DFT results

Compound & Space group & Functional & Remark & Net moment [μB per atom] \\
\hline
Fe$_{5}$Si & P-3m1 & DFT-PBEsol & - & 1.57 \\
CoAuAl & F-43m & SOGGA & not the ground state & 0.47 \\